DFT results

With PBE+D3(BJ), we obtain for trigonal Ge₂P₂Te (P3̄m1, No. 164) a N(E) within ~0.2 eV of EF of 0.422 states/eV per atom, an arithmetic mean of the Voigt and Reuss shear moduli of 12.76 GPa, an isotropic Young's modulus in the Voigt–Reuss–Hill (VRH) scheme of 35.20 GPa, a C11 of 95.90 GPa, a C12 of 54.45 GPa and a C13 of 14.10 GPa.
With DFT-PBE, we obtain for In substituting for Re in MoReS2Te2 (Imm2) (1 in 4) a N(E) within ~0.4 eV of EF of 0.406 states/eV per atom.
Calculations on Ge3Sb2Se2STe3 (Cm) with DFT (LDA) (remark: doubtful: it includes the strain energy of another functional's geometry) yield a formation energy of -0.08 eV atom⁻¹.
Calculations on an Au-for-Pd substitution (AuPd) in monoclinic PdZnP₄ (Pc, No. 7) (1/4 substitution) with revPBE yield a theoretical widest gap in the density of states around EF of 0.601 eV and a theoretical electronic gap between occupied and empty levels of 0.000 eV.
Calculations on the (110) surface of LiRuGa2 (Fm-3m) (6.4 Å film) with DFT-PBE yield a N(E) within ~0.2 eV of EF of 0.493 states/eV per atom.
Calculations on an isolated sheet of Hf₄SeS₇ with DFT-PBE (remark: doubtful: the cell and its end members may not have kept one structure) yield a mixing enthalpy ΔH_mix with respect to HfS₂ and HfSe₂ in the same 2D structure of 0.033 meV per atom.
Calculations on a neutral vacant Hf site (VHf) (site 1 of 2) in tetragonal Hf₂GeSiO₈ (I4̄m2, No. 119) (36-atom host supercell) with DFT-PBEsol (remark: doubtful: the cell, or its vacuum, may be too small for this result) yield an average nearest-neighbor outward relaxation at the defect site of 0.249 angstrom and a largest host-atom relaxation distance of 0.398 angstrom.
Calculations on an isolated sheet of rhombohedral YCl (R3̄m, No. 166) (1L nanosheet) with vdW-DF-C09 yield a work function Φ of 4.71 eV.
With DFT (r2SCAN), we obtain for orthorhombic Pb₂ZrTiO₆ (Pmm2, No. 25) (remark: doubtful: it includes the strain energy of another functional's geometry) a formation energy of -2.66 eV atom⁻¹.
Calculations on tetragonal Si₃GeSn₂ (I4̄m2, No. 119) with DFT-PBEsol yield an incompressibility of 67 GPa.
With DFT-PBEsol, we obtain for a neutral Zn-on-Ge antisite defect (ZnGe) in tetragonal ZnGeP₂ (P4̄m2, No. 115) (32-atom supercell, referenced to the pure elements) a ΔEf of 0.72 eV.
With revPBE, we obtain for a neutral Zr self-interstitial (Zrᵢ) in tetragonal HfZrO₄ (P4̄m2, No. 115) (24-atom supercell, referenced to the pure elements) (remark: doubtful: it includes the strain energy of another functional's geometry) a ΔEf of 4.69 eV.
Calculations on rock-salt CsBr (Fm-3m) with PET-OMat-S (machine-learned potential) yield an arithmetic mean of the Voigt and Reuss shear moduli of 5.17 GPa, an isotropic Young's modulus in the Voigt–Reuss–Hill (VRH) scheme of 13.36 GPa, a C11 of 23.53 GPa, a C12 of 4.34 GPa, a C44 of 3.33 GPa and a ν_VRH of 0.292. When CsBr (Pm-3m) is measured, the shear modulus is 8.8 GPa, the Young's modulus is 22 GPa and the Poisson's ratio is 0.263 (298 K, adiabatic, Hill average of single-crystal elastic constants, ultrasonic).
With MACE-MPA-0 (machine-learned potential), we obtain for orthorhombic Fe₃Co₂Ni (Cmmm, No. 65) (remark: doubtful: it relaxed to a cell whose proportions differ from the given one's by over 8%; without LO-TO splitting) a highest-frequency Γ mode without LO–TO splitting of 249 cm^-1.
Calculations on B27 TiSi(001) surface (4.9 Å slab) with DFT (LDA) yield a work function Φ of 4.57 eV.
With DFT-PBE, we obtain for MgIn2TiN4 (P-6m2) a formation energy of -0.37 eV atom⁻¹.